{"formula": "NbFeSe2", "sg": "P2_1/c", "xc": "rVV10", "mean density of states in a window of roughly ±0.4 eV centred on EF [states/eV per atom]": 0.570, "spin polarization near the Fermi level [%]": -18.41, "maximum site-projected spin moment [μB]": 2.011}
{"formula": "CaAu2In", "sg": "Fm-3m", "xc": "r2SCAN+SOC", "mean density of states in a window of roughly ±0.4 eV centred on EF [states/eV per atom]": 0.352}
{"formula": "cubic inverse perovskite Ca3GeO", "case": "substitutional Ta impurity at the Ca site, site fraction 1/24", "xc": "HSE06", "ΔE_sub [eV]": 3.77}
{"formula": "InGa5P3Sb3", "sg": "P1", "case": "neutral Sb on the Ga site (site 5 of 5), periodic cell with 24 atoms", "xc": "rev-vdW-DF2", "computed HOMO-LUMO energy gap ΔEHL [eV]": 0.000}
{"formula": "FeRh2Al8", "sg": "Immm", "xc": "MACE-MPA-0 (machine-learned potential)", "remark": "not the ground state", "volume [Å³/atom]": 14.5}
{"formula": "In2Ga3Al3N8", "sg": "R3m", "case": "substitutional Cd impurity at the Al site (site 1 of 3), x_Cd = 16.7%", "xc": "PBEsol", "remark": "doubtful: the moment doesn't fit the electron count, so bands are partly filled on this k-mesh", "total spin moment per cell [μB]": 0.531, "maximum site-projected spin moment [μB]": 0.247}
{"formula": "Ti3MnPd4", "sg": "P4/mmm", "case": "(110) surface, 10.9 Å film", "xc": "r2SCAN", "remark": "doubtful", "surface energy σ [J m⁻²]": 1.64}
{"formula": "TiAuAl", "sg": "I4mm", "xc": "PBEsol", "volume [Å³/atom]": 15.9}
{"formula": "Ga5AlP3Sb3", "sg": "Pmm2", "case": "neutral vacant Ga site (site 4 of 5), periodic cell with 24 atoms", "xc": "PBEsol", "remark": "doubtful", "total spin moment per cell [μB]": 0.420, "maximum site-projected spin moment [μB]": 0.073}
{"formula": "Zr5AlSn3", "sg": "P6_3/mcm", "case": "substitutional Pb impurity at the Al site, site fraction 1/4", "xc": "SG4", "ΔE_sub [eV]": 0.75}
{"formula": "Mg3Y", "sg": "Pm-3m", "case": "neutral vacant Mg site, periodic cell with 32 atoms", "xc": "HSE06", "mean density of states in a window of roughly ±0.4 eV centred on EF [states/eV per atom]": 0.625}
{"formula": "A15 Nb3Pt", "sg": "Pm-3n", "case": "substitutional Y impurity at the Nb site, site fraction 1/24", "xc": "HSEsol", "mean density of states in a window of roughly ±0.4 eV centred on EF [states/eV per atom]": 0.729}
{"formula": "Pb4Se3Te", "sg": "P2_1/m", "xc": "r2SCAN", "volume [Å³/atom]": 30.8}
{"formula": "Ti4RuAlN2", "sg": "P-6m2", "case": "substitutional Sn impurity at the Ru site, site fraction 1/4", "xc": "r2SCAN", "mean density of states in a window of roughly ±0.4 eV centred on EF [states/eV per atom]": 0.503}
{"formula": "In2CuAu3Sn3", "sg": "P3m1", "case": "substitutional Zn impurity at the In site (4-fold site), site fraction 1/8", "xc": "vdW-DF-C09", "remark": "doubtful: it includes the strain energy of another functional's geometry", "ΔE_sub [eV]": 0.20}
{"formula": "KZrTe2", "sg": "R3m", "xc": "optB88-vdW", "remark": "doubtful: it includes the strain energy of another functional's geometry", "heat of formation [eV atom⁻¹]": -1.03}
{"formula": "Cd2HfSnO6", "sg": "R3", "case": "neutral Li in an interstitial position, periodic cell with 30 atoms", "xc": "HSE06", "computed largest energy gap near the Fermi level [eV]": 3.185, "computed HOMO-LUMO energy gap ΔEHL [eV]": 0.000}
{"formula": "In2GaAl3Sb6", "sg": "P3m1", "case": "neutral vacant In site (site 2 of 2), 36-site supercell, all Δμ = 0 relative to the elemental phases", "xc": "PBEsol", "remark": "doubtful", "E_f [eV]": 1.80}
{"formula": "LiH3S2", "sg": "C2/m", "xc": "MACE-MPA-0+D3(BJ) (machine-learned potential)", "remark": "doubtful: it relaxed to a cell whose proportions differ from the given one's by over 8%", "volume [Å³/atom]": 15.6}
{"formula": "Ba6O5F", "sg": "C2/m", "case": "(010) surface, 5.8 Å film", "xc": "optB88-vdW", "remark": "doubtful", "work function φ [eV]": 0.59}
{"formula": "Ga2BP3", "sg": "Cm", "case": "(010) surface, t_film = 5.4 Å", "xc": "HISS", "remark": "doubtful: the gap is so narrow that the bands may be crossed or inverted", "computed energy band gap [eV]": 0.10}
{"formula": "Fe2Al", "sg": "I4_1/amd", "case": "(110) surface, t_film = 5.0 Å", "xc": "r2SCAN+rVV10", "remark": "doubtful: it includes the strain energy of another functional's geometry", "surface energy σ [J m⁻²]": 2.46}
{"formula": "VCrPt6", "sg": "P4/mmm", "case": "Al substituting for Pt (next to 8 Pt and 4 V), 1 in 24", "xc": "PBEsol+DMFT", "largest long-lived d-shell local moment in the paramagnetic state [μB]": 3.842, "maximum instantaneous local moment of a d shell [μB]": 4.012}
{"formula": "In4GaTe5", "sg": "Immm", "case": "(100) surface, t_film = 8.6 Å", "xc": "r2SCAN", "work function φ [eV]": 4.53}